DFT results

tetragonal ZnIrNiHf in No. 119 | r2SCAN | resistivity times mean free path along worst axis: 46.8 ×10⁻¹⁶ Ω m²
orthorhombic Ga2In4Ca in No. 65 | r2SCAN | resistivity times mean free path along worst axis: 14.7 ×10⁻¹⁶ Ω m²
MgAu2Bi in P4/mmm | r2SCAN | resistivity times mean free path along worst axis: 13.6 ×10⁻¹⁶ Ω m²
In8Bi in I4/mmm | r2SCAN | resistivity times mean free path along worst axis: 10.8 ×10⁻¹⁶ Ω m²
tetragonal GaIrTiSc in No. 99 | r2SCAN | resistivity times mean free path along worst axis: 15.3 ×10⁻¹⁶ Ω m²
Ag2Cu2AsO6 in C2/m | r2SCAN+U | resistivity times mean free path along worst axis: 234 ×10⁻¹⁶ Ω m²
orthorhombic Au5PtBa6 in No. 65 | r2SCAN | resistivity times mean free path along worst axis: 15.9 ×10⁻¹⁶ Ω m²
tetragonal Co4LuB4 in No. 137 | r2SCAN | resistivity times mean free path along worst axis: 67.5 ×10⁻¹⁶ Ω m²
Y3Se2S in P-3m1 | r2SCAN | resistivity times mean free path along worst axis: 12.9 ×10⁻¹⁶ Ω m²
orthorhombic CuRh4Nb3 in No. 51 | r2SCAN | resistivity times mean free path along worst axis: 18.9 ×10⁻¹⁶ Ω m²
rhombohedral Ti6ScGe4 in No. 166 | r2SCAN | resistivity times mean free path along worst axis: 36.8 ×10⁻¹⁶ Ω m² | spin polarisation of current: -20 %
Sr2MgPt2Sn3 in Cm | r2SCAN | resistivity times mean free path along worst axis: 39.2 ×10⁻¹⁶ Ω m²
VCoGa5 in P4/mmm | r2SCAN | resistivity times mean free path along worst axis: 26.9 ×10⁻¹⁶ Ω m²
orthorhombic Ag3Ca2Ge in No. 69 | r2SCAN | resistivity times mean free path along worst axis: 30.3 ×10⁻¹⁶ Ω m²
monoclinic Sn2SbSe6 in No. 12 | r2SCAN+rVV10 | resistivity times mean free path along worst axis: 209 ×10⁻¹⁶ Ω m²
orthorhombic Zn2Ru5B4 in No. 55 | r2SCAN | resistivity times mean free path along worst axis: 26.3 ×10⁻¹⁶ Ω m²
tetragonal SnZn3Mg4 in No. 123 | r2SCAN | resistivity times mean free path along worst axis: 9.98 ×10⁻¹⁶ Ω m²
tetragonal AlCd3Pt4 in No. 123 | r2SCAN | resistivity times mean free path along worst axis: 13.7 ×10⁻¹⁶ Ω m²
orthorhombic In2RhSc in No. 63 | r2SCAN | resistivity times mean free path along worst axis: 17.3 ×10⁻¹⁶ Ω m²
tetragonal NiMoCaP2 in No. 119 | r2SCAN | resistivity times mean free path along worst axis: 21.6 ×10⁻¹⁶ Ω m²
tetragonal Ir2V2Y in No. 139 | r2SCAN | resistivity times mean free path along worst axis: 31.3 ×10⁻¹⁶ Ω m²
tetragonal AuTi2ZrO in No. 123 | r2SCAN | resistivity times mean free path along worst axis: 34.4 ×10⁻¹⁶ Ω m²
La9Sb5O5 in P4/n | r2SCAN+rVV10 | resistivity times mean free path along worst axis: 101 ×10⁻¹⁶ Ω m²
orthorhombic TlCd2Ca3 in No. 65 | r2SCAN | resistivity times mean free path along worst axis: 13.6 ×10⁻¹⁶ Ω m²
orthorhombic Pt3Co3Fe2 in No. 47 | r2SCAN | resistivity times mean free path along worst axis: 14.2 ×10⁻¹⁶ Ω m² | spin polarisation of current: 57 %
rhombohedral niobium indium carbide (Nb2InC) in No. 160 | r2SCAN | resistivity times mean free path along worst axis: 37.6 ×10⁻¹⁶ Ω m²
hexagonal Te2Se in No. 194 | r2SCAN+rVV10 | resistivity times mean free path along worst axis: 195 ×10⁻¹⁶ Ω m²
hexagonal Pd6Ge2Si in No. 189 | r2SCAN | resistivity times mean free path along worst axis: 19.8 ×10⁻¹⁶ Ω m²
orthorhombic Ir5RhTa6 in No. 71 | r2SCAN | resistivity times mean free path along worst axis: 9.57 ×10⁻¹⁶ Ω m²
CaLaSn2 in Amm2 | r2SCAN | resistivity times mean free path along worst axis: 69.2 ×10⁻¹⁶ Ω m²
monoclinic Ti2AsSe6 in No. 12 | r2SCAN+rVV10 | resistivity times mean free path along worst axis: 227 ×10⁻¹⁶ Ω m²
tetragonal Ag3SiTe4 in No. 121 | r2SCAN+rVV10 | resistivity times mean free path along worst axis: 32.2 ×10⁻¹⁶ Ω m²